DFT results

Calculations on a substitutional phosphorus impurity at the oxygen site in cubic Ba2 O6 Sn1 Ti1 (space group #225) (4.17% P) with TASK yield a theoretical widest gap near the Fermi level of 1.821 eV and a theoretical gap between filled and empty levels of 0.000 eV. Calculations on a neutral lithium vacancy in trigonal Br6 Hf1 Li2 (space group #162) (27-atom cell) with HSE06+D3(BJ) yield a theoretical widest gap near the Fermi level of 4.023 eV, a theoretical gap between filled and empty levels of 0.000 eV, a net spin moment of the cell of 1 μB and a largest spin moment on one atom of 0.120 μB.